DFT results

crystal	functional	remark	result
Bi3Ir/amorphous Al2O3 gate stack	r2SCAN meta-GGA	a learned potential made the glass; this method failed a lab check: effective work function on HfO₂	effective work function 4.205 eV
WSi2(110)/1L Bi2Se3 junction	r²SCAN+rVV10 with HSE06 band edges	the sheet didn't stay whole; this method failed a lab check: a barrier's change between two contacts, against spectra	Schottky barrier to the valence band 1.597 eV